First-principles data

CuScSiO4 (I2_12_12_1), under 3 GPa pressure; DFT-r2SCAN; lattice constant a: 6.086 Å; lattice constant b: 6.743 Å; lattice constant c: 7.652 Å; density: 4.243 g/cm³; mean distance to the nearest neighbour: 1.741 Å; mean distance from the Sc site to its 4 nearest neighbours: 2.052 Å
NiZnSe2 (R-3m), biaxially strained by -2.4% in the (0001) plane; DFT-PBE; lattice constant a: 3.544 Å; lattice constant c: 18.73 Å; density: 6.896 g/cm³; mean distance to the nearest neighbour: 2.522 Å; shortest distance from Zn to its first shell of neighbours: 2.688 Å; longest distance from Zn to its first shell of neighbours: 2.688 Å
YLuSi2O7 (C2/m), biaxially strained by -1.5% in the (100) plane; DFT-r2SCAN; lattice constant a: 10.58 Å; lattice constant b: 8.778 Å; lattice constant c: 6.727 Å; density: 5.158 g/cm³; mean distance to the nearest neighbour: 1.732 Å; shortest distance from Y to its first shell of neighbours: 2.224 Å
Zr2NiZnAl2 (C2/m), biaxially strained by -2% in the (001) plane; DFT-PBEsol; lattice constant a: 9.699 Å; lattice constant b: 3.732 Å; lattice constant c: 5.345 Å; density: 6.190 g/cm³; mean distance to the nearest neighbour: 2.531 Å; shortest distance from Zr to its first shell of neighbours: 2.763 Å
TiNbSi4 (Amm2); DFT-PBE; lattice constant a: 3.598 Å; lattice constant b: 3.556 Å; lattice constant c: 13.81 Å; density: 4.758 g/cm³; mean distance to the nearest neighbour: 2.521 Å
PbSiGe2 (R3m), uniaxially strained by +1.6% along [0001]; DFT-PBE; lattice constant a: 4.213 Å; lattice constant c: 21.45 Å; density: 5.749 g/cm³; mean distance to the nearest neighbour: 2.527 Å; shortest distance from Ge to its first shell of neighbours: 2.433 Å; longest distance from Ge to its first shell of neighbours: 2.810 Å
Ga2AlP3 (C222), biaxially strained by +3% in the (010) plane; DFT-PBE; lattice constant a: 5.673 Å; lattice constant b: 16.07 Å; lattice constant c: 5.666 Å; density: 3.334 g/cm³; mean distance to the nearest neighbour: 2.408 Å; shortest distance from Al to its first shell of neighbours: 2.405 Å
ordered Hf0.5Zr0.5SnSe4, 2D form, uniaxial ΔL/L0 = -1.2% along the in-plane direction orthogonal to a shortest lattice vector; DFT-PBEsol; lattice constant a: 7.494 Å; lattice constant b: 13.10 Å; mean distance to the nearest neighbour: 2.675 Å; height between the outermost atoms: 3.191 Å; shortest distance from Se to its first shell of neighbours: 2.659 Å; longest distance from Se to its first shell of neighbours: 2.754 Å
Ba4Co3F14 (P-62m); PBE+U; lattice constant a: 7.205 Å; lattice constant c: 7.478 Å
W3ReTe8 (P-6m2), under 1.5 GPa pressure; rVV10; lattice constant a: 3.594 Å; lattice constant c: 27.64 Å; density: 9.443 g/cm³; mean distance to the nearest neighbour: 2.752 Å; mean distance from the Te site to its 3 nearest neighbours: 2.752 Å
RuNiGeSi (Pm); DFT-PBE; lattice constant a: 5.677 Å; lattice constant b: 3.109 Å; lattice constant c: 6.196 Å; density: 7.910 g/cm³; mean distance to the nearest neighbour: 2.377 Å; β of the conventional cell: 90.12 °
Ca2Mn6As5 (I4/mmm); DFT-PBE; lattice constant a: 3.862 Å; lattice constant c: 29.88 Å